Calculated properties

When W2Mn3B5 [Amm2] is calculated with r2SCAN meta-GGA, the average volume per atom is 9 Å3/atom.